{"formula": "a single Bi adatom at a close-packed step of Ir(100)", "xc": "transition-state theory on PBEsol with r2SCAN+rVV10's prefactor", "remark": "the same calculation in r2SCAN+rVV10 missed its lab check on barriers", "hopping rate per path along the step edge, at its foot, at 25 °C [s⁻¹]": 3000, "hopping rate per path along the step edge, at its foot, at 100 °C [s⁻¹]": 180000, "hopping rate per path along the step edge, at its foot, at 250 °C [s⁻¹]": 1.9e+07, "hopping rate per path along the step edge, at its foot, at 400 °C [s⁻¹]": 2.5e+08}
{"formula": "bond-breaking step CH3CH(CH3)OH* → CH3CH(CH3)O* + hydrogen adatom on ruthenium (0001) with a preadsorbed CO density of 9.8 nm⁻²", "case": "slab area 1.02 × 10⁻¹⁴ cm² per cell", "xc": "RPBE//rev-vdW-DF2", "remark": "the barrier may be too high, as the path starts above the reactants' lowest state; any barrier to entering the layer is left out", "TS energy vs. gas-phase reactant [eV]": 1.80}
{"formula": "Si2H6* → SiH3SiH2* + H* on NiSi(111) (Ni/Si-terminated) with 0.6 nm⁻² of preadsorbed 1,4-diisopropyl-1,4-diazabutadiene", "case": "1.54 nm² cell, iPr-dad: 1,4-diisopropyl-1,4-diazabutadiene", "xc": "harmonic transition-state theory on optB88-vdW//rev-vdW-DF2", "remark": "the same calculation in rev-vdW-DF2 missed its lab check on clean surfaces' barriers", "log10 kb (s⁻¹ per site, unit coverages) at 300 °C": -0.4, "log₁₀ of the reaction probability per gas-surface collision at 300 °C, without blocking by the layer": -0.8}
{"formula": "GaN(10-10) passivated with one NH2 group per top-layer Ga and one H atom per top-layer N", "case": "reaction N-GaMe2* + NH3 + NH3 → N-GaMe(NH2)* + CH4 + NH3 (co-reactant's ligand exchange; following N-H* + GaMe3 → N-GaMe2* + CH4; the grafted Ga is bonded to one N and one NH2 of the surface), simulation box cross-sectional area: 0.99 nm2", "xc": "r2SCAN+rVV10", "vacuum-aligned highest occupied eigenvalue of the initial slab [eV]": -5.18, "position of the initial slab's lowest empty electronic state relative to E_vac [eV]": -2.62, "change in the supercell dipole moment along the outward surface normal from the pre-reaction surface to the TS [e Å]": 0.46}
{"formula": "non-crystalline In-Ga oxide of metal composition In:Ga = 3:1", "case": "O atom (bonded to 3 In at 2.09 to 2.23 Å), undefected host, quenched structure no. 5", "xc": "r2SCAN", "remark": "such values missed their lab check; a learned potential made the glass", "¹⁷O C_Q [MHz]": 1.78, "η (EFG)": 0.70}
{"formula": "Mo(PF3)3 on a tetragonal MoSi2(110) surface terminated by both Mo and Si atoms", "xc": "r2SCAN+rVV10//rev-vdW-DF2", "remark": "the same calculation in rev-vdW-DF2 missed its lab check; a ligand is bound by another atom than usual", "ΔE_form (ref. Mo(s), HF(g), PH3(g), H2(g)) [eV]": -8.23}
{"formula": "bare Rh(111) slab", "case": "surface Rh atom (bonded to 9 Rh, and to 2 C of the adsorbate; 0.2 Å above the adsorbate-free surface's top heavy atom) beside the adsorbed product of the step Cu(acac)2 → Cu(acac)* + acac*, surface coverage 1.01 nm⁻²", "xc": "PBEsol ΔSCF on r2SCAN+rVV10 geometries", "remark": "its lab check passed, but had no case like this; the product may have lower forms", "BE(Rh 3d5/2) relative to the Fermi edge with single-line experimental calibration [eV]": 307.05, "Rh 3d5/2 CLS relative to the substrate component [eV]": -0.16}
{"formula": "Ti", "sg": "P63/mmc", "case": "unsupported 0.51-nm-thick nanosheet with (10-10) faces, made, 4 atomic layers, both surfaces Ti-terminated and cleaved 0.85 Å above the next layer, T = 300 K, transport along [1-210]", "xc": "r2SCAN", "remark": "not checked against measurements; a lower magnetic state may have been missed; magnetic here, unlike the bulk, perhaps spuriously; functionals differ widely on its moments", "ballistic Landauer conductance per width [G₀/nm]": 5.52, "ballistic conductance per unit cross-sectional area [×10¹⁵ S/m²]": 0.841, "ballistic G/A as a fraction of the bulk value": 1.37, "conductivity ratio σ/σ_bulk assuming equal, constant relaxation times": 1.18, "majority-spin ballistic conductance fraction G_maj/(G_maj + G_min) [%]": 59}
{"formula": "HfN", "sg": "Fm-3m", "case": "in shear on (111) along [11-2], other stresses relaxed", "xc": "r2SCAN", "remark": "past the first instability in r2SCAN", "minimum eigenvalue of the acoustic tensor at 28% shear strain [GPa]": 16.0, "minimum eigenvalue of the acoustic tensor at 31.5% shear strain [GPa]": 2.5, "minimum eigenvalue of the acoustic tensor at 35% shear strain [GPa]": -10.4}
{"formula": "MgO", "case": "defect pair of a fluorine dopant on an oxygen site and a magnesium vacancy defect (F(O)–v(Mg)), charge 0, spin 1/2, about C4v symmetry, nucleus: O with 5 Mg at 2.14 to 2.23 Å, with the most spin", "xc": "PBEsol on HSE06 geometries", "remark": "HSE06, which gave the structure, may spread the hole too far", "a_iso(¹⁷O) [MHz]": -22.7, "axial component of the ¹⁷O hyperfine tensor, (A∥ − A_iso)/2 [MHz]": -68.0, "e²qQ/h for ¹⁷O [MHz]": -7.91, "net spin within the atom's Voronoi cell [electrons]": 0.466}
{"formula": "Ge(111), with one H on each top Ge atom", "case": "etch step (*Ge)SiH2(OH) + HF(g) + H2O(g) → *GeH + H2O(g) + SiH2F(OH)(g) (HF breaking the last Si-Ge back bond, with H2O as the proton's relay), 1.25 nm² cell", "xc": "HSE06-D3(BJ)//r2SCAN+rVV10", "remark": "not checked against measurements", "E_coads (both molecules before reaction, negative when bound) [eV]": -0.91, "ΣE(isolated products) − ΣE(isolated reactants) [eV]": -0.87, "reaction energy ΔEr (free reactants to adsorbed products, desorption excluded) [eV]": -1.37, "E_des (both gaseous products together) [eV]": 0.50}
{"formula": "shorted capacitor with a tetragonal PbTiO3 (001) ferroelectric layer (P4mm) on SrRuO3(001) with SrO termination and under Ag(001)", "case": "film of 17 cation planes, TiO2-terminated on both sides, cubic SrRuO3 perovskite and fcc silver adopting the film's in-plane lattice, abrupt single-domain model, polarized away from the top interface", "xc": "r2SCAN+rVV10", "remark": "not checked against measurements; the top electrode is strained by up to 5.0%; sensitive to the k-mesh; carriers spilled into the film in r2SCAN+rVV10, so barriers and fields reflect a pinned band edge, not the interface", "through-thickness electric field in the film (positive along P, negative against it) [MV/cm]": -3.9}
{"formula": "initially bare Si(100), with buckled dimers (p(2×2)), after adding 10.2 Cl per nm²", "case": "one impact of a neutral 15 eV Ar atom, incident along the normal, on a line that passes 1.55 Å from Cl 0.7 Å below the top and 1.81 Å from Cl 1.9 Å below the top, slab at 0 K, depths below the host's highest atom, negative above it", "xc": "r2SCAN molecular dynamics", "remark": "one trajectory, not a mean", "nearest-neighbor distance dNN of the projectile at 43.7 fs [Å]": 2.20, "nearest-neighbor distance dNN of the projectile at 55.7 fs [Å]": 2.17, "nearest-neighbor distance dNN of the projectile at 138.7 fs [Å]": 2.70, "nearest-neighbor distance dNN of the projectile at 297.7 fs [Å]": 3.06, "nearest-neighbor distance dNN of the projectile at 423.7 fs [Å]": 2.90, "nearest-neighbor distance dNN of the projectile at 555.7 fs [Å]": 3.76}
{"formula": "x = 1.75 composition of a-SiOₓ modeled by Si40O70", "case": "one NH3 molecule, at one cell's bottleneck, in a ring of 7 Si and 7 O atoms, centred 1.78 Å from the nearest atom of the undisturbed glass, closest contact N to Si 1.93 Å", "xc": "r2SCAN+rVV10", "remark": "not checked against measurements; the glass is a bond-switching model", "permeation energy barrier ΔE_perm (top of the easiest pathway through the glass, with the free gas as zero) [eV]": 0.42, "migration energy Em (deepest site to the peak of the lowest-barrier path across the glass) [eV]": 1.11, "zero-point contribution to the permeation barrier [eV]": 0.16}
{"formula": "amorphous Ga-Zn oxide (Ga:Zn = 1:5)", "case": "Zn atom (bonded to 5 O; 3.64 Å from the defect) at interstitial H (charge -1; as a hydroxyl; nearest metals Zn at 2.5 Å, Zn at 2.5 Å, Zn at 3.3 Å, Zn at 3.4 Å and Zn at 3.6 Å)", "xc": "HSE06 on r2SCAN geometries", "remark": "such values missed their lab check; a learned potential made the glass; it may ionize in a larger cell; metals trap two of the electrons, and in HSE06 such forms are almost never as stable as charge +1", "C_Q(⁶⁷Zn) [MHz]": -31.2}
{"formula": "the reaction RhCl3* → RhCl2* + Cl* on Al/Rh-terminated RhAl(110) precovered with 5.9 Cl per nm²", "case": "1.01 nm² cell", "xc": "rev-vdW-DF2", "remark": "the saddle has no imaginary mode on a rigid slab", "dTS(Rh-Cl), breaking bond [Å]": 2.74, "net charge on the adsorbate at the saddle point (Bader partitioning) [e]": -1.50, "zero-point energy correction to the forward activation energy [eV]": -0.01}
{"formula": "aqueous scission of the silicon–oxygen bond in Si(OH)2F-OSi(OH)3 (a molecular model for SiO2) by H3PO4 in the presence of H3O⁺", "case": "3 additional explicit water molecules, 1 M preassociated etchant, associative pathway", "xc": "ωB97M-V/C-PCM//B3LYP-D4", "remark": "this method missed its lab check", "Gibbs free energy of the reactant complex relative to the separated reactants at 25 °C [kJ mol⁻¹]": 17.9, "G_rel of the 1st TS (forming Si–O bond, 25 °C, zero at separated reactants) [kJ mol⁻¹]": 58.7, "relative Gibbs energy of TS2 (hydrogen transfer, 25 °C, separated reactants as zero) [kJ mol⁻¹]": 74.7, "Gibbs energy ΔG of the 2nd intermediate (addition complex) relative to the infinitely separated reactants at 25 °C [kJ mol⁻¹]": 61.6, "Gibbs energy ΔG of the Si–O bond-breaking transition state TS3 at 25 °C referenced to infinitely separated reactants [kJ mol⁻¹]": 62.7}
{"formula": "adsorbed SiH3CH3 on Si-terminated Mo5Si3(110)", "xc": "rev-vdW-DF2", "remark": "this method missed its lab check on binding energies; some starts fell apart, so it may be short-lived", "harmonic-oscillator adsorption free energy at 10 Pa, 200 °C [eV]": -0.05, "harmonic-oscillator adsorption free energy at 10 Pa, 300 °C [eV]": 0.20, "harmonic-oscillator adsorption free energy at 10 Pa, 400 °C [eV]": 0.45}
{"formula": "(101) surface of α-cristobalite SiO2 with 4.9 Q³ silanols per nm²", "case": "reaction Zn-O-H* + AlMe3 → Zn-O-AlMe2* + CH4 (next cycle's ligand exchange; following O-H* + ZnMe2 → O-ZnMe* + CH4 and then O-ZnMe* + H2O → O-Zn(OH)* + CH4; the grafted Zn is bonded to one O and one OH of the surface), simulation box cross-sectional area: 1.63 nm2", "xc": "rev-vdW-DF2//r2SCAN+rVV10", "remark": "not checked against measurements; includes a rearrangement after desorption", "energy change on desorption of the product molecule (adsorbed → gas) [eV]": -0.10}
{"formula": "borophosphosilicate glass with three B and two P to 14 Si (modelled as Si28B6P4O75)", "case": "reaction P=O + H2 → P(H)-OH of one molecule with one P=O bond, at one 1.46 Å bond picked for a low transition state, with the attacked P bonded to O at 1.46, O at 1.56, O at 1.57 and O at 1.58 Å, and the double bond's O to 1 P", "xc": "r2SCAN+rVV10", "remark": "not checked against measurements; the glass is a bond-switching model", "insertion energy of the intact molecule from the gas phase to a site beside the bond in the empty glass [eV]": 0.20}
{"formula": "(0001) surface of β-Si3N4 bearing 6.0 NH2 and 6.0 NH per square nanometer", "case": "band of the twist of CH2 bonded to C and N (mixed with the rock of CH3 bonded to C; one mode per cell) at the reacting site after the step N-Hf(NH2)(NEtMe)2* + NH3 → N-Hf(NH2)2(NEtMe)* + HNEtMe (earlier: Hf(NEtMe)4 binds at N-H and loses NEtMe as HNEtMe, then NH3 replaces the grafted group's NEtMe with NH2, releasing HNEtMe), computational cell 1.5 nm² in area", "xc": "PBEsol", "remark": "not checked against measurements; the product may have lower forms; rough, from few k-points", "IR band intensity per simulation cell (sum over both field directions parallel to the surface) [km/mol]": 3.0}
{"formula": "amorphous In-Ga-Zn-O (In:Ga:Zn = 2:3:1)", "case": "O atom (of a hydroxyl; neighbours Ga at 1.88 Å (which has 4 O), Ga at 1.95 Å (5 O); H at 1.011 Å; 1.01 Å from the defect) at interstitial H (charge +1; as a hydroxyl; nearest metals Ga at 2.3 Å, Ga at 2.5 Å, Ga at 2.5 Å, Ga at 2.9 Å and Zn at 3.0 Å)", "xc": "r2SCAN with a full core hole", "remark": "such values missed their lab check; a learned potential made the glass; includes a lasting rearrangement of the glass", "chemical shift of the O K absorption edge onset vs. the same atom with the defect absent [eV]": 2.06, "O K-edge XAS centroid shift vs. the same atom in the defect-free structure [eV]": 1.49}
{"formula": "HfZrO4", "sg": "Pc", "case": "defect pair of a fluorine dopant on an oxygen site and a titanium dopant on a hafnium site (F(O)–Ti(Hf)), ferroelectric orthorhombic phase with alternating (001) planes of Hf and Zr, q = +1, at the O site neighboring 2 Hf at 2.04–2.13 Å and 1 Zr at 2.17 Å", "xc": "r2SCAN", "remark": "such values missed their lab check, which had only other elements; the frozen core may make Hf's shifts 10 to 20% too large", "Hf 4f EB(defective) − EB(pristine) in the initial-state picture for an atom 3.0 Å from the defect centre [eV]": 0.35}
{"formula": "reactant complex of the gas-phase abstraction Al(CH3CH(CH3)O)(CH3)2 + Br → Al(CH3CH(CH3)O)(CH2)(CH3) + HBr", "case": "2S+1 = 2", "xc": "ωB97X-D3(BJ)", "scissile C–H bond distance [Å]": 1.09, "Mayer bond order of the C–H bond broken in the reaction": 0.94, "Br-H internuclear distance for the bond formed in going from reactants to products [Å]": 3.42, "Mayer bond order of the Br–H bond formed in the reaction": 0.00}
{"formula": "baddeleyite (ZrO2)", "case": "indium dopant on a zirconium site (In(Zr)), charge +1, spin 1, about C1 symmetry, nucleus: O with 3 Zr at 2.05 to 2.18 Å, 2.7 Å from the atom with the most spin", "xc": "HSE06", "remark": "a lower, rearranged state exists", "a_iso(¹⁷O) [MHz]": -5.95, "axial component of the ¹⁷O hyperfine tensor, (A∥ − A_iso)/2 [MHz]": -6.09, "e²qQ/h for ¹⁷O [MHz]": -1.48, "quadrupole asymmetry parameter": 0.53, "net spin within the atom's Voronoi cell [electrons]": 0.070, "PAW-sphere s spin population of the atom [electrons]": 0.002}
{"formula": "previously adsorbate-free (110) face of rutile-structure GeO2 in which 2 chlorine atoms take the place of each of 1.9 oxygen atoms per nm²", "case": "periodic surface cell, 1.07 nm² in area", "xc": "r2SCAN+rVV10", "remark": "from a provisional projection; sensitive to the slab's thickness", "initial mean ICOHP of intact Ge–O backbonds, surface Ge later bonded to 1 added Cl [eV]": -5.55, "avg. ICOHP (Ge–O back bonds, intact), after modification, surface Ge bound to 1 added Cl [eV]": -5.51}
{"formula": "h-BN", "sg": "P63/mmc", "case": "defect pair of antisite nitrogen on the boron sublattice and a hydrogen interstitial (N(B)–H(i)), at the measured lattice, charge -2, spin 1/2, about C1 symmetry, nucleus: N with 1 N at 1.35 Å and 2 B at 1.50 to 1.56 Å, part of the defect and with the most spin", "xc": "HSE06", "¹⁴N A-tensor eigenvalue of smallest magnitude [MHz]": -2.76, "intermediate-magnitude principal value of the ¹⁴N hyperfine tensor [MHz]": -3.68, "¹⁴N HFC tensor principal value of greatest magnitude [MHz]": 83.3, "core spin-polarisation contribution to the ¹⁴N Fermi contact term [MHz]": -28.6}
{"formula": "*CH3CH(CH3)OH → *CH3CH(CH2)OH + *H on Mo(110) predosed with bromine to 5.3 atoms nm⁻²", "case": "slab area 1.12 × 10⁻¹⁴ cm² per cell", "xc": "rev-vdW-DF2", "dTS(C-H), breaking bond [Å]": 1.50, "magnitude of the imaginary vibrational wavenumber at the saddle point, slab kept rigid [1/cm]": 1057, "net charge on the adsorbate at the saddle point (Bader partitioning) [e]": -0.36, "zero-point energy correction to the forward activation energy [eV]": -0.18}
{"formula": "one N atom on free-standing graphene with a six-atom hole (one ring)", "xc": "RPBE-D3(0) on r2SCAN+rVV10 geometries", "remark": "barely checked against measurements", "atomic binding energy at the strongest binding site (free-atom reference, exothermic positive) [eV]": 7.28, "formation energy at the deepest site with ½ N2 as reference [eV]": -2.25, "ΔE_trap at the deepest site (relative to a pristine-sheet adatom, negative if trapped) [eV]": -6.63}
{"formula": "baddeleyite-type HfO2", "case": "defect pair of a fluorine dopant on an oxygen site and an yttrium dopant on a hafnium site (F(O)–Y(Hf)), most stable configuration of each charge state", "xc": "HSE06", "remark": "not checked against measurements", "(0/−) defect level above the top of the valence band [eV]": 5.64, "∂(ε(0/-1) − E_VBM)/∂P [meV/GPa]": 14, "linear pressure coefficient of E_CBM − ε(0/-1) [meV/GPa]": -14}
{"formula": "non-crystalline In-Zn oxide of metal composition In:Zn = 2:1", "case": "O atom (bonded to 4 In at 2.11 to 2.32 Å), undefected host, quenched structure no. 6", "xc": "r2SCAN", "remark": "such values missed their lab check; a learned potential made the glass", "¹⁷O C_Q [MHz]": 2.75, "η (EFG)": 0.77}
{"formula": "4H-SiC", "sg": "P63mc", "case": "Bi on Si's site, 4H polytype, hexagonal (h) Si site, charge +1", "xc": "HSE06 (partly with r2SCAN force constants) + T-matrix", "remark": "not checked against measurements; the defect's scattering is probably a little low; a charged defect's resonance can depend on the cell's size; from a small supercell, whose images affect the defect strongly", "lowest resonant phonon-scattering frequency, sharp or broad, from the scattering phase shifts [THz]": 3.6}